Computed values

* low-density amorphous structure of InGaZnO4 at 5.24 grams per cubic centimetre, In atom (neighbours O at 2.05, 2.09, 2.13, 2.16 and 2.27 Å; nearest metal Ga at 2.88 Å; 3.35 Å from the defect) at an O vacancy holding two H (charge +1; as two H on metals; the missing O was bonded to 2 Ga and 2 Zn; nearest metals Ga at 1.8 Å, Zn at 2.1 Å, Ga at 2.7 Å, Zn at 3.0 Å and Zn at 3.6 Å): HSE06 on r²SCAN geometries (remark: a learned potential made the glass; the structure isn't a minimum in HSE06; this method's Ga and In couplings were 30 to 70% too small in two measured radicals; the isotropic part lacks core polarization; this form is never the stable one in HSE06) ¹¹⁵In isotropic hyperfine coupling constant -32.7 MHz, principal value of A(¹¹⁵In) with the smallest magnitude -31.5 MHz, ¹¹⁵In HFCC (intermediate-magnitude principal component) -32.1 MHz, largest-magnitude eigenvalue of the In-115 hyperfine matrix -34.4 MHz